Within r2SCAN, CaFeAsF (P4/nmm) is found to have a maximum phonon wavenumber of 426 cm-1, a maximum ω_LO(Γ) of 421 cm-1, a phonon band centre of 203 cm-1, a Debye temp. (from avg. phonon frequency) of 389 K, a maximum phonon gap of 0 cm-1 and a vibrational energy at 0 K of 37.7 meV per atom. Within r2SCAN+rVV10, InBi (P4/nmm) is found to have a maximum phonon wavenumber of 135 cm-1, a phonon band centre of 74 cm-1, a Debye temp. (from avg. phonon frequency) of 142 K, a maximum phonon gap of 0 cm-1, a vibrational energy at 0 K of 13.8 meV per atom and a mass-specific isochoric heat capacity at 298 K of 0.152 kJ/(kg K). Experimentally, it has a Debye temperature of 140 K (B10 tetragonal, calorimetric, low-temperature limit). Within r2SCAN, CaBi6O20P4 (P-1) is found to have a maximum phonon wavenumber of 1119 cm-1, a maximum ω_LO(Γ) of 1119 cm-1, a phonon band centre of 404 cm-1, a Debye temp. (from avg. phonon frequency) of 775 K, a maximum phonon gap of 316 cm-1 and a vibrational energy at 0 K of 75.2 meV per atom. Within r2SCAN+U, BaNiSe2O8 (R-3) is found to have a maximum phonon wavenumber of 913 cm-1, a maximum ω_LO(Γ) of 904 cm-1, a phonon band centre of 381 cm-1, a Debye temp. (from avg. phonon frequency) of 730 K, a maximum phonon gap of 338 cm-1 and a vibrational energy at 0 K of 70.8 meV per atom. YAu2 (I4/mmm) was studied in r2SCAN, where its maximum phonon wavenumber equals 192 cm-1, its phonon band centre equals 99 cm-1, its Debye temp. (from avg. phonon frequency) equals 191 K, its maximum phonon gap equals 21 cm-1, its vibrational energy at 0 K equals 18.5 meV per atom and its mass-specific isochoric heat capacity at 298 K equals 0.151 kJ/(kg K). HgMgTe2 (Pmn21) was studied in r2SCAN+rVV10, where its maximum phonon wavenumber equals 274 cm-1, its maximum ω_LO(Γ) equals 274 cm-1, its phonon band centre equals 122 cm-1, its Debye temp. (from avg. phonon frequency) equals 233 K, its maximum phonon gap equals 95 cm-1 and its vibrational energy at 0 K equals 22.6 meV per atom. Within r2SCAN, MnLa4OSe6 (P63mc) is found to have a maximum phonon wavenumber of 365 cm-1, a maximum ω_LO(Γ) of 363 cm-1, a phonon band centre of 137 cm-1, a Debye temp. (from avg. phonon frequency) of 262 K, a maximum phonon gap of 116 cm-1 and a vibrational energy at 0 K of 25.4 meV per atom. Within r2SCAN+rVV10, SnIn2Se (I-42d) (remark: may be too low, without LO-TO splitting) is found to have a maximum phonon wavenumber of 198 cm-1. InFeF6 (R-3) was studied in r2SCAN+U, where its maximum phonon wavenumber equals 631 cm-1, its maximum ω_LO(Γ) equals 631 cm-1, its phonon band centre equals 279 cm-1, its Debye temp. (from avg. phonon frequency) equals 535 K, its maximum phonon gap equals 41 cm-1 and its vibrational energy at 0 K equals 51.9 meV per atom. Within r2SCAN, Mn5Ge2 (Ibam) is found to have a maximum phonon wavenumber of 278 cm-1, a phonon band centre of 167 cm-1, a Debye temp. (from avg. phonon frequency) of 321 K, a maximum phonon gap of 0 cm-1, a vibrational energy at 0 K of 31.1 meV per atom and a mass-specific isochoric heat capacity at 298 K of 0.392 kJ/(kg K). Within r2SCAN, Al3LaCaO7 (Cmm2) is found to have a maximum phonon wavenumber of 947 cm-1, a maximum ω_LO(Γ) of 947 cm-1, a phonon band centre of 416 cm-1, a Debye temp. (from avg. phonon frequency) of 798 K, a maximum phonon gap of 53 cm-1 and a vibrational energy at 0 K of 77.4 meV per atom. Within r2SCAN+U, MgFeAlO4 (P4122) is found to have a maximum phonon wavenumber of 751 cm-1, a maximum ω_LO(Γ) of 739 cm-1, a phonon band centre of 421 cm-1, a Debye temp. (from avg. phonon frequency) of 809 K, a maximum phonon gap of 0 cm-1 and a vibrational energy at 0 K of 78.4 meV per atom. In the lab, MgFeAlO4 (spinel, Fd-3m) shows a Debye temperature of 500 K.